Crystal, Space group, Case, Functional, Remark, Result
AlAu2Ca, #166, "point defect Mg(Ca), 1 in 8", HSE06, -, N(E) within ~0.4 eV of E_F 0.365 states/eV per atom
Pd6La2B, #164, "(0001)-oriented surface, 5.3 Å film", HSE12s, -, N(E) within ~0.2 eV of E_F 0.316 states/eV per atom
BiRb3F6, #146, "neutral point defect O(i), 30-atom cell", DSH, doubtful, calculated maximum gap around the Fermi energy 4.605 eV
AgV4S8, #119, -, HSE06, -, N(E) within ~0.4 eV of E_F 0.522 states/eV per atom